Simulation summary

formula; space group; system; theory; remark; result
gaseous IrCl3Br⁻; -; triplet, anion of: bromotrichloroiridium; ωB97M-V//ωB97X-D3(BJ); the singlet is spin-contaminated, so the true gap is probably about twice this; ΔE_elec(singlet − triplet) 0.30 eV
tetragonal niobium nickel phosphide Nb5Ni4P4; I4/m; r2SCAN structure; r²SCAN; -; average carrier speed at the Fermi level 2.80 ×10⁵ m/s
gas-phase reaction CoCl2(tmeda) + HF → CoFCl(tmeda) + HCl; -; tmeda: tetramethylethylenediamine; transition-state theory on r2SCAN-D4//PBE0-D3(BJ); "not checked against measurements; the saddle lies below the separated products; the barrier from the reactants' complex may be much higher"; "log10(k_obs/s⁻¹) under pseudo-first-order conditions, 100 Pa co-reactant, 200 °C 1.8; log10(k_obs/s⁻¹) under pseudo-first-order conditions, 100 Pa co-reactant, 300 °C 1.9; log10(k_obs/s⁻¹) under pseudo-first-order conditions, 100 Pa co-reactant, 400 °C 1.9"
diamond cubic Si; Fd-3m; Bi at a substitutional site paired with a Si vacancy, net spin 1 μB at charge 0 and 2 μB at charge -1; HSE06 + one-dimensional multiphonon theory; "the spin is unsure; may be a broken-symmetry spin state; other routes probably dominate; such values missed their lab check badly, and real capture can be far faster"; "electron trapping cross-section at room temperature, direct multiphonon mechanism, trap charge 0 before capture 3.6e-18 cm²; electron trapping cross-section at 150 K, direct multiphonon mechanism, trap charge 0 before capture 7.5e-20 cm²; electron trapping cross-section at 450 K, direct multiphonon mechanism, trap charge 0 before capture 3.1e-17 cm²; nonradiative electron capture coefficient at room temperature, direct multiphonon emission, for a center initially in charge state 0 7.4e-11 cm³/s; E_σ for electron capture near 300 K, initial charge state q = 0 0.14 eV"
bare Ru(0001) surface; -; "reaction [C2H3O2]* + Ru(EtCp)(dmpd) → dmpd* + [C2H3O2]Ru(EtCp)* (Ru(EtCp)(dmpd) = (2,4-dimethylpentadienyl)(ethylcyclopentadienyl)ruthenium) at a full inhibitor layer of acetic acid (bound by AcOH → C2H3O2* + ½ H2; 7.6 per nm²), less one molecule per cell,, 1.57 nm² cell, gas at 10 Pa"; transition-state theory on optB88-vdW//r2SCAN+rVV10; "not checked against measurements; from a constrained structure, not a true saddle; with estimated vibrations"; log k (base 10, k in s⁻¹) for the surface reaction from the adsorbed state at 250 °C -30.7
tetragonal molybdenum silicide Mo5Si3; I4/mcm; Mo_Si–V_Si defect complex; r²SCAN; this method missed its lab check on diffusion in compounds; "E_m along c 3.72 eV; Q∥c (formation plus migration), stoichiometric crystal at 300 °C 6.31 eV; E_m (∥ c) from the lowest metastable minimum on the path 3.10 eV"
monoclinic HfO2; P21/c; Cu on Hf's site, net spin 1 μB at charge 0 and 2 μB at charge -1, in a metastable form at charge -1; DD-r2SCAN; the same atoms are lower as another defect; "E(−/0) - E_VBM 1.50 eV; E_CBM - E(−/0) 5.08 eV"
GdScO3 perovskite; -; (001) film at +1% biaxial strain, space group P21/m; r2SCAN+rVV10; not checked against measurements; "elastic strain energy relative to the stress-free state 10.6 meV per formula unit; average in-plane stress (tensile positive) 2.8 GPa"
gas-phase dissociation [Al(NMe2)3]2 → Al(NMe2)3 + Al(NMe2)3; -; -; r2SCAN-D4//ωB97X-D3(BJ); not checked against measurements; ΔE_diss(0 K) 1.99 eV
gaseous VH; -; name: vanadium monohydride; ωB97X-D3(BJ); -; "Hirshfeld charge of the vanadium atom 0.20 e; Hirshfeld charge of the hydrogen atom -0.20 e; net Hirshfeld spin population at the V site 3.98; net Hirshfeld spin population at the H site 0.02"
tetragonal Ru2Al3 intermetallic; I4/mmm; -; PBEsol; "not checked against measurements; uses lower magnetic states in which it wasn't relaxed"; "Schottky disorder energy per formula unit, well-separated vacancies 10.76 eV; antisite pair formation energy (non-interacting defects) 3.68 eV; formation energy of an Ru Frenkel pair (isolated vacancy and interstitial) 8.15 eV; formation energy of an Al Frenkel pair (isolated vacancy and interstitial) 7.37 eV"
gas-phase dissociation GaMe(nBu) → GaMe + nBu; -; -; PBE0-D3(BJ)//ωB97X-D3(BJ); not checked against measurements; ΔE_diss(0 K) 1.27 eV
tetragonal tantalum arsenide TaAs; I4_1md; freestanding 1.8-nm-thick (112)-oriented thin film, 16 atomic layers, unlike faces with the top one Ta-terminated; r²SCAN; "magnetic here, unlike the bulk, perhaps spuriously; functionals differ widely on its moments"; g(E_F), electronic density of states per atom at the Fermi level 0.201 states/(eV atom)
In at the Σ11 (113)[1-10] symmetric tilt grain boundary of fcc Cu; -; substituting for Cu 1.2 Å from the boundary plane, one solute atom per 0.85 nm²; r²SCAN; this method missed its lab check; solute segregation energy, referenced to a substitutional site in bulk Cu (negative values favour segregation) -0.21 eV
In-Ga-Zn oxide (amorphous, 1:3:2 metal atomic ratio); -; Ga atom (bonded to 4 O at 1.86 to 1.90 Å), defect-free, quenched sample 3; r²SCAN; "such values missed their lab check; a learned potential made the glass"; "⁷¹Ga NMR quadrupolar coupling parameter C_Q 28.1 MHz; asymmetry η_Q of the quadrupole coupling tensor 0.58"
hcp Co; -; Cr at a substitutional site; RPBE; -; "on-site magnetic moment of the solute -2.3 μB; defect-induced change in total magnetic moment -5.9 μB"